Computed values

* Mg₅Ni in P-62m: SCAN density of states within about 0.4 eV of the Fermi level 0.421 states/eV per atom
* Ti₃Pt in Pm-3n: BLYP density of states within about 0.4 eV of the Fermi level 1.294 states/eV per atom
* BaPtPd2Ga4 in R-3m, neutral Pd-on-Ga antisite (4-fold site), 32-atom cell: DFT-r2SCAN density of states within about 0.4 eV of the Fermi level 0.354 states/eV per atom
* NbV₂Ir₅ in Amm2: optB88-vdW density of states within about 0.4 eV of the Fermi level 0.836 states/eV per atom